First-principles data

amorphous Ga-Zn mixed oxide with a molar Ga-to-Zn ratio of 5:1, O atom (bonded to 3 Ga; 3.44 Å from the defect) at interstitial H (charge +1; as a hydroxyl; nearest metals Ga at 2.4 Å, Ga at 2.5 Å, Ga at 2.9 Å, Ga at 3.1 Å and Zn at 3.3 Å) by HSE06 on r²SCAN geometries (remark: such values missed their lab check; a learned potential made the glass) => ¹⁷O C_Q 6.36 MHz
Si–O bond cleavage in SiF<sub>3</sub>-OHf(OH)<sub>3</sub> (hafnium silicate cluster model) by H<sub>3</sub>PO<sub>4</sub> in aqueous solution, with 3 extra explicit water molecules and 1 M etchant, via an associative route by LC-ωPBE-D3(BJ)/SMD//B3LYP-D4 (remark: this method missed its lab check; includes the metal's uptake of water; the metal may hold too few waters; forms with a further bridge, which can be much lower, were left out) => relative Gibbs energy of the post-reaction complex (25 °C, separated reactants as zero) -41.3 kJ mol⁻¹
bare Ir(111), band of the Mo-O stretch of O bonded to Ir and Mo (one mode per cell) at the reacting site after the step MoO2Cl2 → MoOCl2* + O*, 1.0 nm² cell by r²SCAN+rVV10 (remark: not checked against measurements; the product may have lower forms) => infrared intensity I<sub>⊥</sub> (per cell, field perpendicular to the surface plane) 1.1 km/mol
monoclinic Ga<sub>2</sub>O<sub>3</sub>, (N<sub>O</sub> + V<sub>Ga</sub>) complex, Ga site: 4-fold O coordination, mean distance 1.84 Å, O site: 3-fold Ga coordination, mean distance 1.87 Å, net moment 1 μB (q = -1) and 0 μB (q = -2), metastable geometry for q = -2 by hybrid DFT (HSE06) (remark: one charge is never the lowest (negative U); the host also self-traps holes; such energies were too low in their lab check) => vertical emission energy for recombination of a valence band hole with the defect in charge state -2 2.13 eV
a single Pt adatom on W(110) under 1.5% of biaxial tension by r²SCAN+rVV10 (remark: this method missed its lab check on metal adatoms) => adatom binding energy relative to the free atom (negative = bound) -6.976 eV
HF<sub>2</sub>⁻-mediated Si–O bond breaking with NH<sub>4</sub>⁺ participation in the SiO<sub>2</sub> model compound Si(OSiH<sub>3</sub>)<sub>2</sub>(OH)-OH in water, explicit solvation by 3 extra waters, 1 molar etchant in preassociated form, associative channel by ωB97M-V/C-PCM//B3LYP-D4 (remark: this method missed its lab check) => largest free energy barrier at 25 °C measured from the reactants or any preceding minimum 64.3 kJ mol⁻¹, log10 of the Eyring rate constant per bond (s⁻¹) at 25 °C and 1 M preassociated etchant 1.5
ligand redistribution between SiH<sub>2</sub>F<sub>2</sub> and SiH<sub>4</sub> in the gas phase, giving 2 SiH<sub>3</sub>F by r²SCAN-D4//ωB97X-D3(BJ) (remark: not checked against measurements) => activation enthalpy ΔH‡ at 298 K for the singlet pathway from isolated reactants 157.1 kJ mol⁻¹
monoclinic HfO2(010) between TiN(001) electrodes, Hf atom (bonded to 4 O at 2.04 to 2.17 Å, 1 C at 2.07 Å and 1 N at 2.32 Å; bonded to the added C; 2.3 Å into the monoclinic HfO2(010) from the electrode's outer plane) at interstitial C (2.1 Å into the monoclinic HfO2(010) from the electrode's outer plane) in a stack by LAK ΔSCF on r²SCAN geometries (remark: atoms' shifts narrowly missed their lab check; one small model of the interface; the stack has a lower, rebuilt form; includes a wider rearrangement of the stack; atoms move off their sites; without the defect, a final state screened by an electron from the metal, up to 1 eV under the poorly screened one; the frozen core made Hf's shifts 21% too large in test molecules) => E<sub>B</sub>(Hf 4f, with defect) − E<sub>B</sub>(Hf 4f, same atom without defect) -0.41 eV
4H-SiC, (B<sub>Si</sub> + V<sub>Si</sub>) complex, lowest-energy structure taken separately for each charge by DFT (r2SCAN) (remark: the spin is unsure; the pair may not be bound; not checked against measurements) => relaxation volume at charge -3, Fermi level at the top of the valence band -2.0 Å³, relaxation volume ΔV<sub>rel</sub> of the -3 charge state, Fermi energy at the conduction band edge -3.1 Å³, formation energy shift per percent of tensile biaxial (001) strain, q = -3, at E<sub>F</sub> = E<sub>V</sub> 170 meV/%, rate of change of the formation energy with uniaxial-stress tensile strain along [100], q = -3, Fermi energy at the valence band edge, lowest value over orientations 38 meV/%, maximum strain derivative of the defect formation energy over orientations, uniaxial tension along [100], charge state -3, Fermi level at the VBM 94 meV/%
baddeleyite-type HfO<sub>2</sub>, Fe<sub>i</sub> center, 1 × 10^20 defects per cm^3, each with charge +2 and 2 unpaired electrons, no scattering by free carriers, mean over crystal directions by r²SCAN + T-matrix and Boltzmann transport (remark: this method missed its lab check on dopants that give free carriers; the defect's scattering is probably a little low; leaves out scattering by the defect's spin or reorientation; the host's anharmonic force constants fit less well than usual) => κ<sub>L</sub> (300 K, massless defect, IFC perturbation only) 11.2 W/mK
ScAl intermetallic (space group Pm-3m), vacancy-mediated migration of osmium, at an Al lattice site with a paired Al vacancy, rich limits bounded by the pure elements or by spontaneously forming vacancies, no competing compounds included by RPBE on r²SCAN geometries (remark: the same calculation in r2SCAN missed its lab check; diffusion in real samples may be far faster) => activation energy for diffusion including vacancy formation in the scandium-rich limit 2.88 eV, activation energy for diffusion including vacancy formation in the aluminum-rich limit 3.74 eV
reaction H2* + Br* → HBr* + H* on Si/Ti-terminated C54-TiSi2(131) (axes a < b < c) by r²SCAN+rVV10//rev-vdW-DF2 (remark: not checked against measurements) => reaction energy with each species adsorbed separately 1.61 eV